Simulation summary

PBEsol ΔSCF on r2SCAN+rVV10 geometries predicts that a surface Ru atom (bonded to 6 Al and 4 Ru, and to F of the adsorbate; level with the adsorbate-free surface's top heavy atom; one of 2 alike) beside reacted MoF6 (split into F5Mo (on Al and Ru) and F (on Al and Ru)) on RuAl(110) (clean surface) (1.00 nm⁻² coverage) (remark: its lab check passed, but had no case like this; other products may be lower) has a Ru 3d5/2 chemical shift referenced to the substrate's own Ru 3d5/2 line of -0.12 eV.